Computed values

rev-vdW-DF2 predicts that the reaction MoH(Cp)* → MoH* + (Cp)* on Si-terminated hexagonal MoSi2(10-11) (remark: this method missed its lab check; the saddle has no imaginary mode on a rigid slab) has an activation barrier from the adsorbed reactant of 2.71 eV.

HSE06 + one-dimensional multiphonon theory gives an interstitial silver atom in 4H-SiC (total magnetic moment 1 μB for q = +2 and 0 μB for q = +1, metastable configuration at q = +1) (remark: from an extrapolated curve; such values missed their lab check badly, and real capture can be far faster) a direct multiphonon capture cross-section at 300 K (hole capture at charge +1) of 7e-18 cm², a direct multiphonon capture cross-section at 150 K (hole capture at charge +1) of 1.1e-18 cm², a direct multiphonon capture cross-section at 450 K (hole capture at charge +1) of 1.8e-17 cm², a direct multiphonon capture coefficient at 300 K (hole capture at charge +1) of 6.4e-11 cm³/s and an activation energy of the capture cross-section near 300 K (hole capture at charge +1) of 0.06 eV.